Formula; Space group; expt.; Functional; Result
TlBi2; P6/mmm, #191; -; DFT (r2SCAN); "density 10.77 g/cc; decomposition energy ΔEd (compound minus competing phases) 35 meV per atom; cohesion energy 2.20 eV per atom; DOS at the Fermi level 0.47 per eV per atom"
TlLuS2; R-3m, #166; -; DFT (r2SCAN); "density 7.32 g/cc; decomposition energy ΔEd (compound minus competing phases) -37 meV per atom; cohesion energy 4.74 eV per atom"
Na4Mg4Bi3Sb; Pmc21; -; r²SCAN+rVV10; "density 4.78 g/cc; decomposition energy ΔEd (compound minus competing phases) 39 meV per atom; cohesion energy 2.36 eV per atom"
CsAu(IO3)4; C2; -; DFT (r2SCAN); "density 5.39 g/cc; decomposition energy ΔEd (compound minus competing phases) 5 meV per atom; cohesion energy 2.86 eV per atom"
Y2CO; R-3m, #166; -; DFT (r2SCAN); "density 5.57 g/cc; decomposition energy ΔEd (compound minus competing phases) 8 meV per atom; cohesion energy 6.62 eV per atom"
Ba2TiO4; Fmm2; Ba2TiO4 (P21/c): density = 5.3 g/cm³ (pycnometric); DFT (r2SCAN); "density 5.96 g/cc; decomposition energy ΔEd (compound minus competing phases) 15 meV per atom; cohesion energy 6.15 eV per atom"
RbNaSn2F6; R-3, #148; -; r²SCAN+rVV10; "density 4.00 g/cc; decomposition energy ΔEd (compound minus competing phases) 177 meV per atom; cohesion energy 3.96 eV per atom"
Li3Lu3Si2C; P-62m, #189; -; DFT (r2SCAN); "density 6.73 g/cc; decomposition energy ΔEd (compound minus competing phases) 105 meV per atom; cohesion energy 4.28 eV per atom; DOS at the Fermi level 0.09 per eV per atom"
ScPtCd; I4mm, #107; -; DFT (r2SCAN); "density 10.53 g/cc; decomposition energy ΔEd (compound minus competing phases) 34 meV per atom; cohesion energy 4.44 eV per atom; DOS at the Fermi level 0.29 per eV per atom"
tantalum monohydride; Cccm, #66; TaH (phase not stated): density = 15.1 g/cm³ (298 K); DFT (r2SCAN); "density 14.79 g/cc; decomposition energy ΔEd (compound minus competing phases) 7 meV per atom; cohesion energy 5.35 eV per atom; DOS at the Fermi level 0.21 per eV per atom"
SrCo2P2; I4/mmm, #139; -; DFT (LDA); "density 5.78 g/cc; DOS at the Fermi level 0.90 per eV per atom"
ScZrTc4; F-43m, #216; -; DFT (r2SCAN); "density 8.65 g/cc; decomposition energy ΔEd (compound minus competing phases) 32 meV per atom; cohesion energy 6.11 eV per atom; DOS at the Fermi level 1.10 per eV per atom"
Ba2MoO5; P4mm, #99; -; DFT (r2SCAN); "density 5.27 g/cc; decomposition energy ΔEd (compound minus competing phases) 90 meV per atom; cohesion energy 5.72 eV per atom"
bismuth(III) iodide; P6_322, #182; "BiI3 (R-3): cohesive energy = 1.62 eV per atom (heats of formation); BiI3 (hexagonal, R-3): density = 5.78 g/cm³ (298 K)"; r²SCAN+rVV10; "density 5.88 g/cc; cohesion energy 2.18 eV per atom"
TaBe2B2; I4/mmm; -; DFT (r2SCAN); "density 8.53 g/cc; decomposition energy ΔEd (compound minus competing phases) 51 meV per atom; cohesion energy 5.98 eV per atom; DOS at the Fermi level 0.28 per eV per atom"
YHSe; P-6m2, #187; -; r²SCAN+rVV10; "density 5.67 g/cc; decomposition energy ΔEd (compound minus competing phases) -109 meV per atom; cohesion energy 4.82 eV per atom"
GeIr2Se2S; Pc, #7; -; r²SCAN+rVV10; "density 10.49 g/cc; decomposition energy ΔEd (compound minus competing phases) -19 meV per atom; cohesion energy 5.13 eV per atom"
TiMo2; I4/mmm, #139; -; BEEF-vdW; "density 8.34 g/cc; DOS at the Fermi level 0.76 per eV per atom"
Cs2TiO2F2; Cm, #8; -; r²SCAN+rVV10; "density 5.07 g/cc; decomposition energy ΔEd (compound minus competing phases) 89 meV per atom; cohesion energy 5.03 eV per atom"
Rb2ZrAs2; I-42d, #122; -; r²SCAN+rVV10; "density 4.02 g/cc; decomposition energy ΔEd (compound minus competing phases) 90 meV per atom; cohesion energy 3.52 eV per atom"
K4B3N3; P321, #150; -; DFT (r2SCAN); "density 1.14 g/cc; decomposition energy ΔEd (compound minus competing phases) 46 meV per atom; cohesion energy 4.42 eV per atom; DOS at the Fermi level 0.27 per eV per atom"
trisodium niobate; C2, #5; Na3NbO4 (cubic): density = 3.83 g/cm³; DFT (r2SCAN); "density 3.91 g/cc; cohesion energy 5.00 eV per atom"
L10 CuAu; P4/mmm, #123; CuAu (tetra-auricupride, P4/mmm): density = 15.03 g/cm³; DFT (r2SCAN); "density 14.89 g/cc; decomposition energy ΔEd (compound minus competing phases) -8 meV per atom; cohesion energy 3.71 eV per atom; DOS at the Fermi level 0.28 per eV per atom"
Pd2SBr2; I4_1/amd, #141; -; r²SCAN+rVV10; "density 4.70 g/cc; decomposition energy ΔEd (compound minus competing phases) 62 meV per atom; cohesion energy 3.35 eV per atom"
orthorhombic calcium metagermanate perovskite; -; density = 5.17 g/cm³ (perovskite); DFT (r2SCAN); "density 5.15 g/cc; decomposition energy ΔEd (compound minus competing phases) 65 meV per atom; cohesion energy 5.37 eV per atom"
Pd2InAl; Fm-3m; -; DFT (r2SCAN); "density 9.27 g/cc; cohesion energy 4.22 eV per atom; DOS at the Fermi level 0.298 per eV per atom"
Lu2PdPt; Fm-3m, #225; -; DFT (r2SCAN); "density 13.67 g/cc; decomposition energy ΔEd (compound minus competing phases) 12 meV per atom; cohesion energy 5.77 eV per atom; DOS at the Fermi level 0.50 per eV per atom"
SbAsS3; C2, #5; SbAsS3 (getchellite, P21/c): density = 3.92 g/cm³ (measured specific gravity); r²SCAN+rVV10; "density 3.86 g/cc; cohesion energy 3.23 eV per atom"
In3PS2; P3m1; -; r²SCAN+rVV10; "density 4.65 g/cc; decomposition energy ΔEd (compound minus competing phases) 42 meV per atom; cohesion energy 3.49 eV per atom"
α-MgH2; P42/mnm; density = 1.44 g/cm³, cohesive energy = 658.3 kJ/mol (enthalpy of atomisation at 298 K); r²SCAN+rVV10; "density 1.46 g/cc; decomposition energy ΔEd (compound minus competing phases) -274 meV per atom; cohesion energy 2.44 eV per atom"
rucklidgeite (PbBi2Te4); -; density = 7.92 g/cm³ (trigonal); rev-vdW-DF2; "density 7.81 g/cc; decomposition energy ΔEd (compound minus competing phases) -9 meV per atom"
Sr3MgTiN4; Pnna, #52; -; DFT (r2SCAN); "density 4.27 g/cc; decomposition energy ΔEd (compound minus competing phases) -3 meV per atom; cohesion energy 4.63 eV per atom"